First-principles data

When a 2D sheet of Mn₂GeI₆ in P3̄1m (2L) is calculated with LDA (VWN) (remark: not the ground state), the largest local spin magnetic moment μ_spin is 4.428 μ_B.